Simulation summary

DFT (r2SCAN) gives AgBaO₃Y [P2₁/m, no. 11] a frequency of the strongest IR mode of 227 cm^-1, an integrated intensity of the strongest infrared absorption band of 977 km/mol, a sum of infrared (IR) band intensities of 3893 km/mol and a frequency of the highest polar LO mode of 615 cm^-1.
r2SCAN+rVV10 and r2SCAN gives Ag₂S₃ [Fdd2, no. 43] a frequency of the strongest IR mode of 422 cm^-1, an integrated intensity of the strongest infrared absorption band of 149 km/mol, a sum of infrared (IR) band intensities of 415 km/mol and a frequency of the highest polar LO mode of 446 cm^-1.
r2SCAN+U and HSE06 gives AgFeF5 [C2/c] a frequency of the strongest IR mode of 533 cm^-1, an integrated intensity of the strongest infrared absorption band of 1016 km/mol, a sum of infrared (IR) band intensities of 2834 km/mol and a frequency of the highest polar LO mode of 667 cm^-1.
r2SCAN+rVV10 and HSE06 gives ClH₂O₂Yb [Pnma, no. 62] a frequency of the strongest IR mode of 3678 cm^-1, an integrated intensity of the strongest infrared absorption band of 761 km/mol, a sum of infrared (IR) band intensities of 3230 km/mol and a frequency of the highest polar LO mode of 3706 cm^-1.
DFT (r2SCAN) gives CaIr₂P₂ [P3₂21, no. 154] a frequency of the strongest IR mode of 348 cm^-1, an integrated intensity of the strongest infrared absorption band of 1319 km/mol, a sum of infrared (IR) band intensities of 4762 km/mol and a frequency of the highest polar LO mode of 529 cm^-1.
DFT (r2SCAN) predicts that As₂Mg₂O₈Sr [P1̄, no. 2] has a frequency of the strongest IR mode of 781 cm^-1, an integrated intensity of the strongest infrared absorption band of 694 km/mol, a sum of infrared (IR) band intensities of 6506 km/mol and a frequency of the highest polar LO mode of 925 cm^-1.
DFT (r2SCAN) predicts that BaMgO₇Si₂Sr [P2₁, no. 4] has a frequency of the strongest IR mode of 981 cm^-1, an integrated intensity of the strongest infrared absorption band of 1435 km/mol, a sum of infrared (IR) band intensities of 7012 km/mol and a frequency of the highest polar LO mode of 1064 cm^-1.
DFT (r2SCAN) predicts that MgN₂Zr [I4₁/amd, no. 141] has a frequency of the strongest IR mode of 221 cm^-1, an integrated intensity of the strongest infrared absorption band of 3244 km/mol, a sum of infrared (IR) band intensities of 8410 km/mol and a frequency of the highest polar LO mode of 717 cm^-1.
DFT (r2SCAN) gives Ho₃NdS₆ [P2₁/m, no. 11] a frequency of the strongest IR mode of 185 cm^-1, an integrated intensity of the strongest infrared absorption band of 864 km/mol, a sum of infrared (IR) band intensities of 4914 km/mol and a frequency of the highest polar LO mode of 353 cm^-1.
DFT (r2SCAN) predicts that CaTiF₆ (calcium hexafluorotitanate) [Fm3̄m, no. 225] has a frequency of the strongest IR mode of 552 cm^-1, an integrated intensity of the strongest infrared absorption band of 2832 km/mol, a sum of infrared (IR) band intensities of 3782 km/mol and a frequency of the highest polar LO mode of 703 cm^-1.
DFT (r2SCAN) predicts that AgF₃Pd [P2₁/m, no. 11] has a frequency of the strongest IR mode of 513 cm^-1, an integrated intensity of the strongest infrared absorption band of 492 km/mol, a sum of infrared (IR) band intensities of 859 km/mol and a frequency of the highest polar LO mode of 579 cm^-1.
DFT (r2SCAN) predicts that Ga₂S₆Sr₃ [C2/c, no. 15] has a frequency of the strongest IR mode of 385 cm^-1, an integrated intensity of the strongest infrared absorption band of 509 km/mol, a sum of infrared (IR) band intensities of 3669 km/mol and a frequency of the highest polar LO mode of 419 cm^-1.
r2SCAN+rVV10 and r2SCAN gives 3R-molybdenum ditelluride [R3m, no. 160] a frequency of the strongest IR mode of 238 cm^-1, an integrated intensity of the strongest infrared absorption band of 269 km/mol, a sum of infrared (IR) band intensities of 296 km/mol and a frequency of the highest polar LO mode of 293 cm^-1.
r2SCAN+rVV10 and r2SCAN predicts that Cl₂NbSe₂ [P1̄, no. 2] has a frequency of the strongest IR mode of 274 cm^-1, an integrated intensity of the strongest infrared absorption band of 215 km/mol, a sum of infrared (IR) band intensities of 520 km/mol and a frequency of the highest polar LO mode of 355 cm^-1.
r2SCAN+rVV10 and r2SCAN gives TlPrTe2 [R-3m] a frequency of the strongest IR mode of 104 cm^-1, an integrated intensity of the strongest infrared absorption band of 588 km/mol, a sum of infrared (IR) band intensities of 835 km/mol and a frequency of the highest polar LO mode of 160 cm^-1.
DFT (r2SCAN) predicts that K₂ReH₉ (potassium nonahydridorhenate) [P6̄2m, no. 189] has a frequency of the strongest IR mode of 1884 cm^-1, an integrated intensity of the strongest infrared absorption band of 1250 km/mol, a sum of infrared (IR) band intensities of 4302 km/mol and a frequency of the highest polar LO mode of 2034 cm^-1.
DFT (r2SCAN) predicts that Ca2LaSbO6 [P21/c] has a frequency of the strongest IR mode of 342 cm^-1, an integrated intensity of the strongest infrared absorption band of 1005 km/mol, a sum of infrared (IR) band intensities of 8164 km/mol and a frequency of the highest polar LO mode of 702 cm^-1.
r2SCAN+U and HSE06 predicts that CsFeP₂O₇ (cesium iron pyrophosphate) [P2₁/c, no. 14] has a frequency of the strongest IR mode of 1127 cm^-1, an integrated intensity of the strongest infrared absorption band of 2230 km/mol, a sum of infrared (IR) band intensities of 9961 km/mol and a frequency of the highest polar LO mode of 1252 cm^-1.
DFT (r2SCAN) gives Na2UF8 [I4/mmm] a frequency of the strongest IR mode of 452 cm^-1, an integrated intensity of the strongest infrared absorption band of 955 km/mol, a sum of infrared (IR) band intensities of 2273 km/mol and a frequency of the highest polar LO mode of 551 cm^-1.
r2SCAN+U and HSE06 gives CrIrO₆Y [P3̄1c, no. 163] a frequency of the strongest IR mode of 570 cm^-1, an integrated intensity of the strongest infrared absorption band of 3141 km/mol, a sum of infrared (IR) band intensities of 10169 km/mol and a frequency of the highest polar LO mode of 715 cm^-1.
DFT (r2SCAN) predicts that Li₈Nb₂O₉ [P1̄, no. 2] has a frequency of the strongest IR mode of 589 cm^-1, an integrated intensity of the strongest infrared absorption band of 892 km/mol, a sum of infrared (IR) band intensities of 16608 km/mol and a frequency of the highest polar LO mode of 830 cm^-1.
DFT (r2SCAN) gives BiScO₃ (bismuth scandate) [R3c, no. 161] a frequency of the strongest IR mode of 280 cm^-1, an integrated intensity of the strongest infrared absorption band of 1524 km/mol, a sum of infrared (IR) band intensities of 5915 km/mol and a frequency of the highest polar LO mode of 631 cm^-1.
r2SCAN+rVV10 and r2SCAN gives Ba₅Ga₄Se₁₀ [Fmm2, no. 42] a frequency of the strongest IR mode of 233 cm^-1, an integrated intensity of the strongest infrared absorption band of 460 km/mol, a sum of infrared (IR) band intensities of 3919 km/mol and a frequency of the highest polar LO mode of 317 cm^-1.
DFT (r2SCAN) predicts that Ag₂VO₂(PO₄) (silver vanadium phosphorus oxide) [C2/m, no. 12] has a frequency of the strongest IR mode of 973 cm^-1, an integrated intensity of the strongest infrared absorption band of 2035 km/mol, a sum of infrared (IR) band intensities of 8735 km/mol and a frequency of the highest polar LO mode of 1080 cm^-1.
DFT (r2SCAN) gives titanite (calcium titanium silicate) [C2/c, no. 15] a frequency of the strongest IR mode of 82 cm^-1, an integrated intensity of the strongest infrared absorption band of 2005 km/mol, a sum of infrared (IR) band intensities of 11572 km/mol and a frequency of the highest polar LO mode of 1009 cm^-1.
r2SCAN+rVV10 and r2SCAN gives Cd₂CuGaSe₄ [I4̄2m, no. 121] a frequency of the strongest IR mode of 234 cm^-1, an integrated intensity of the strongest infrared absorption band of 382 km/mol, a sum of infrared (IR) band intensities of 1263 km/mol and a frequency of the highest polar LO mode of 250 cm^-1.
r2SCAN+U and HSE06 predicts that HfO₆V₂ [Cm, no. 8] has a frequency of the strongest IR mode of 595 cm^-1, an integrated intensity of the strongest infrared absorption band of 2211 km/mol, a sum of infrared (IR) band intensities of 12777 km/mol and a frequency of the highest polar LO mode of 929 cm^-1.
DFT (r2SCAN) gives AgBaF₅ [P1̄, no. 2] a frequency of the strongest IR mode of 566 cm^-1, an integrated intensity of the strongest infrared absorption band of 276 km/mol, a sum of infrared (IR) band intensities of 1277 km/mol and a frequency of the highest polar LO mode of 617 cm^-1.
DFT (r2SCAN) predicts that K5Pr4Si4O16F [I-4] has a frequency of the strongest IR mode of 884 cm^-1, an integrated intensity of the strongest infrared absorption band of 2535 km/mol, a sum of infrared (IR) band intensities of 18172 km/mol and a frequency of the highest polar LO mode of 988 cm^-1.
r2SCAN+rVV10 and r2SCAN gives FRhSe [P3m1, no. 156] a frequency of the strongest IR mode of 213 cm^-1, an integrated intensity of the strongest infrared absorption band of 704 km/mol, a sum of infrared (IR) band intensities of 845 km/mol and a frequency of the highest polar LO mode of 365 cm^-1.
r2SCAN+U and PBEsol+U gives CoO₆TeZn₂ [C2/c, no. 15] a frequency of the strongest IR mode of 447 cm^-1, an integrated intensity of the strongest infrared absorption band of 1018 km/mol, a sum of infrared (IR) band intensities of 5627 km/mol and a frequency of the highest polar LO mode of 756 cm^-1.
DFT (r2SCAN) gives AlB₂GaO₆ [R3̄, no. 148] a frequency of the strongest IR mode of 1255 cm^-1, an integrated intensity of the strongest infrared absorption band of 4702 km/mol, a sum of infrared (IR) band intensities of 8804 km/mol and a frequency of the highest polar LO mode of 1437 cm^-1.